Crystal; Space group; Case; Method; Root-mean-square displacement of atoms from their ideal lattice positions [Å]; Peak principal strain w.r.t. the perfect crystal of equal volume, any cell, error up to 2 percentage points [%]
Ni3Al intermetallic; Pm-3m; randomly distributed Al vacancies, 23% of Al sites or 5.8 defects per 100 total sites, initial magnetic moments parallel; GGA-PBEsol; 0.06; 1.1